HSE run on Ti3NSe in Cmcm, #63 finished: calculated bandgap energy = 0.00 eV
LDA run on CdI2-type NiO2, substitutional In on the Ni site (In_Ni), site fraction 1/9 (remark: doubtful) finished: total spin magnetic moment of the cell = 0.000 μ_B, maximum spin magnetic moment on a single atom = 0.000 μ_B
SevenNet-l3i5 (machine-learned potential) run on Pd5Au4Ag2 in P-1 finished: VRH shear modulus G = 35.75 GPa, polycrystalline Young's modulus (Hill) = 98.69 GPa, Hill-averaged Poisson ratio = 0.380, aggregate compressional wave velocity VP = 3.662 km/s, polycrystalline transverse sound velocity = 1.610 km/s, Debye temperature (elastic) = 211.2 K
PBE0 run on Ba2CuWO6 in I4/mmm, neutral O vacancy (5-fold site), 30-atom cell finished: total spin magnetic moment of the cell = 1 μ_B, maximum spin magnetic moment on a single atom = 0.380 μ_B
GGA-PBEsol run on TiNb2SiGe5 in C2 finished: mean atomic volume = 15.5 Å³ per atom
N12-SX run on (100)-oriented SnPb4SSe4 surface in I4/m, #87, 9.5 Å thin film finished: ionization potential (IP) = 4.68 eV
PET-MAD-S 1.6 (machine-learned potential) run on MgY3Ir3Zn2 in Amm2, (010) surface, 6.1 Å film finished: surface energy = 1.57 J/m2
r²SCAN run on CoAsO4 in Imma, #74, substitutional Ge on the As site (Ge_As), site fraction 1/4 finished: total spin magnetic moment of the cell = 1 μ_B, maximum spin magnetic moment on a single atom = 0.175 μ_B